DFT results

formula, symmetry, functional, formation enthalpy [eV per atom]
Ga2HfN5NaSi, "Pm, #6", r2SCAN, -1.0
GeHf3Si5, "Cmcm, #63", r2SCAN, -0.5
Ag4MnO32Ru3S8, "C2/m, #12", r2SCAN, -1.2
FrRbS, "P63/mmc, #194", rev-vdW-DF2, -1.0
W, "Pm-3n, #223", r2SCAN, 0.1
S5Si2Sn, "P41212, #92", r²SCAN+rVV10, -0.7
IrZr, "Cmcm, #63", r2SCAN, -1.0
fcc Fe, -, r2SCAN, 0.1
Nb3Sc2Si4, "Pnma, #62", r2SCAN, -0.9
Nb2N3, Immm, r2SCAN, -1.1
IrNiP, "P4/nmm, #129", r2SCAN, -0.5
Ac3Al2FeO9, "C2/m, #12", r²SCAN+U, -3.4